Task: estimate the rev-vdW-DF2 with HSE06 band edges result for Te on S's site in stibnite Sb2S3 in Pnma (on the 4c site with 3 Sb neighbours at a mean 2.63 Å, with the pure elements as reservoirs) (remark: a lower state may be missing; not checked against measurements).
Answer: midgap formation energy 0.56 eV and most stable charge state with the Fermi level at midgap 0.00 e

Task: estimate the DFT-HSE06 result for Pt_{Ga} in ZB GaAs (charge -2, spin 1/2, about Cs symmetry, nucleus: As with 1 Pt at 2.42 Å and 3 Ga at 2.43 to 2.44 Å, 2.42 Å from the atom with the most spin) (remark: the isotropic part lacks core polarization; in a test radical the isotropic part was over 25% off the all-electron value).
Answer: A_iso(⁷⁵As) 457 MHz and b(⁷⁵As) (anisotropic hf term, A∥ = a + 2b) 45.0 MHz

Q: What does r²SCAN-D4/SMD//B3LYP-D4 give for the wet-etch step in which aqueous HF2⁻ breaks the Sc-N bond of the ScN cluster model Sc(OH)2(H2O)-NHSc(OH)2(H2O) (plus 3 explicit H2O, etchant conc. 1 M, route beginning with attachment of the incoming group to the metal) (remark: this method missed its lab check; includes the metal's uptake of water; the metal may hold too few waters; forms with a further bridge, which can be much lower, were left out)?
A: The Gibbs free energy of the product complex relative to the separated reactants at 25 °C is -199.4 kJ/mol.

Task: estimate the PBEsol on HSE06 geometries result for Tc on Ti's site in tetragonal SrTiO3 in I4/mcm (charge +1, spin 1, about C1 symmetry, nucleus: O with 1 Tc at 1.93 Å, 1 Ti at 2.04 Å and 2 Sr at 2.69 Å, 1.93 Å from the atom with the most spin) (remark: some of the distortion may be the host's own).
Answer: isotropic part of the ¹⁷O hyperfine tensor 0.41 MHz, ¹⁷O dipolar hyperfine coupling T (A∥ = a_iso + 2T) -5.60 MHz, ¹⁷O quadrupole coupling constant -1.83 MHz and spin density integrated over the atom's Voronoi cell 0.067 electrons

Task: estimate the DFT-r2SCAN result for the (Bi_{Ge} + Bi_{Ge}) complex in Ge-I (experimental lattice constants, q = 0).
Answer: average partial charge from Bader analysis of 3 germanium atoms 2.9 Å away from the defect center -0.07 e, average partial charge from Bader analysis of 3 germanium atoms 3.9 Å away from the defect center -0.05 e, average partial charge from Bader analysis of 3 germanium atoms 4.4 Å away from the defect center 0.00 e, average partial charge from Bader analysis of 2 germanium atoms 4.6 Å away from the defect center 0.00 e, average partial charge from Bader analysis of 2 germanium atoms 4.8 Å away from the defect center 0.00 e and average partial charge from Bader analysis of 3 germanium atoms 4.9 Å away from the defect center 0.00 e

Q: What does harmonic transition-state theory on optB88-vdW//rev-vdW-DF2 give for Ir(chd)* → Ir(cyclo[CH2CHCHCHCHCH])* + H* on Ir(211) (chd: 1,3-cyclohexadiene) (remark: the same calculation in rev-vdW-DF2 missed its lab check on barriers; the barrier may be far too high, as the path may not begin at the reactant's lowest pose)?
A: The log10 of the forward rate constant in s⁻¹ at 200 °C is 9.0, the log10 of the forward rate constant in s⁻¹ at 300 °C is 9.7, the log10 of the forward rate constant in s⁻¹ at 400 °C is 10.2 and the log₁₀(k_−1/s⁻¹), reverse step, per site with θ = 1 for each reacting adsorbate, T = 300 °C is 4.4.

Q: What does r²SCAN+rVV10 give for the polar Pca2₁ phase of ZrO2 with 6.25 cat.% Sn (polar-phase (001) in-plane lattice, ε_∥ = +2%, this phase in its lowest-energy epitaxial orientation, single quasirandom Zr30Sn2O64 supercell)?
A: The unit-cell volume per cation site is 34.73 Å³ and the average in-plane normal stress, (σ_1 + σ_2)/2, tension positive is 5.2 GPa.

Task: estimate the DFT-r2SCAN result for Cl on C's site next to interstitial O in 4H-SiC in P63mc (4H polytype, charge +1, Cs symmetry, local vibrational mode: the only one, an asymmetric Si-O-Si stretch) (remark: the structure may be metastable in r2SCAN; may depend on the cell's size and k-points).
Answer: kinetic energy distribution (KED) fraction for the O atom in the defect 0.70, greater of the fractional contributions to the mode kinetic energy from the 2 Si neighbours 1.64 Å away from the O of the defect 0.07, fraction of the mode's kinetic energy on a Si atom 1.64 Å from the defect's O atom (smaller fraction of 2 such atoms) 0.07 and angle of the mode eigenvector to the crystallographic c axis at the defect's oxygen atom 90 deg

Task: estimate the HSE06-D3//r²SCAN+rVV10 result for RuO4 on the rutile SnO2(110) facet, hydroxylated with 4.7 terminal and 4.7 bridging OH per nm² (non-dissociative adsorption, θ = 0.78 nm⁻²) (remark: not checked against measurements; depends on the slab's thickness).
Answer: ΔE_ads (negative means binding) -0.52 eV

Task: estimate the DFT-PBEsol result for the Ni–vacancy pair moving on the Zr sublattice in rock-salt ZrN (path: the lowest for long-range travel) (remark: a rival form or path lies close; not checked against measurements).
Answer: migration volume (positive if pressure raises the barrier) 5.0 Å³, strain derivative of the migration barrier for biaxial strain in the (001) plane (tensile positive), minimum over orientations -166 meV/%, strain derivative of the migration barrier for biaxial strain in the (001) plane (tensile positive), maximum over orientations -111 meV/%, smallest signed change in migration barrier per unit tensile strain over all orientations, uniaxial stress along [100] -78 meV/% and upper limit over orientations of the slope of hopping barrier versus tensile strain, uniaxial loading along [100] -32 meV/%

Task: estimate the r²SCAN on r²SCAN+rVV10 geometries result for a Zn atom (bonded to 2 C, and to Hf of the surface) of intact adsorbed ZnEt2 on a-HfO2 (6.7 F/nm²) (surface coverage 0.84 nm⁻²) (remark: one small patch, and a learned potential made the glass; the surface is metastable, as it has a lower form; a bond of the surface opens).
Answer: atoms-in-molecules (AIM) charge on Zn in the ground state 0.89 e, q_Bader(Zn) with the core hole (hole charge included) 1.42 e and adsorbate's uptake of Bader electrons in response to core ionisation (overstates the charge transfer) 0.19

Q: What does LC-ωPBE-D3(BJ)/SMD//B3LYP-D4 give for the aqueous cleavage of the Si-H bond of Si-H on the dimer of a nine-atom cage cut from Si(100) and capped with H (a cluster model of silicon) by water (helped by NH3) (3 additional explicit H₂O, etchant at 1 mol L⁻¹, associative reaction path) (remark: this method missed its lab check; the change with temperature is unreliable)?
A: The log₁₀(k_TST/s⁻¹) per bond (80 °C, [etchant] = 1 M) is -4.8.